Calculated properties

According to rev-vdW-DF2, the band of the antisymmetric Si-O stretch of OH bonded to Si (one mode per cell) at the reacting site after the step Si-O-H* + HfCl4 → Si-O-HfCl3* + HCl (earlier: SiCl4 binds at O-H and loses Cl as HCl, then H2O replaces the grafted group's Cl with OH, releasing HCl (three times)) on α-cristobalite SiO₂(101) surface with 4.9 single silanol groups per nm² (A_cell = 1.6 nm²) (remark: such values missed their lab check in r2SCAN+rVV10; the product may have lower forms) has a vibrational frequency in the harmonic approximation of 948 cm⁻¹. At the RPBE at r2SCAN's lattice level, a silver–hydrogen defect pair (Ag_Zn–Hᵢ) in zinc blende ZnS (No. 216) (charge 0, C3v symmetry, local vibrational mode: the 2nd highest of 4, a bend or wag of H across its bond to S, 2-fold degenerate) shows a harmonic vibrational frequency (64-site supercell, single k-point) of 522 cm⁻¹.